First-principles data

* BaMgAu(101) surface in P4/nmm, No. 129, 4.0 Å film: PBEsol work function 3.09 eV
* Ru2CoCuAl4 in P4mm: PBEsol transverse speed of sound in a polycrystal 3.737 km/s, elastic Debye temperature 531.0 K
* CdZn2S2Se in P6_3mc, No. 186, neutral Se vacancy defect, 48-atom cell, from the pure elements: r2SCAN+D4 defect formation energy 3.65 eV
* Zr2Sn in P63/mmc, (11-20) surface, 10.0 Å film: r2SCAN+D3(BJ)-ATM (remark: doubtful) density of states within about 0.2 eV of the Fermi level 0.647 states/eV per atom
* AcCN2F in P2_1/m, No. 11: SevenNet-0 (machine-learned potential) bulk modulus 67 GPa
* MoCu5 in P4/mmm: HSE06 (remark: doubtful) density of states within about 0.4 eV of the Fermi level 0.378 states/eV per atom
* SrGeSe3(001) surface in C2/m, No. 12, 4.7 Å film: LDA (remark: doubtful: it includes the strain energy of another functional's geometry) surface energy 0.27 J/m2
* Ag2In4BiSbTe4 in C222, No. 21: PET-OMat-S (machine-learned potential) energy of formation -0.20 eV/atom
* RuCu2Al3(101) surface in P4/mmm, No. 123, 14.2 Å film: PBEsol surface energy 2.10 J/m2
* PdAuSb2(10-10) surface in P-3m1, No. 164, 3.7 Å film: PBEsol work function 4.87 eV
* Co3Si(001) surface in Cmcm, No. 63, 10.9 Å film: CHGNet 0.3.0 (machine-learned potential) surface energy 1.51 J/m2
* B20 NiSi, substitutional Be impurity at the Ni site, 1 in 16: r2SCAN substitution energy 2.30 eV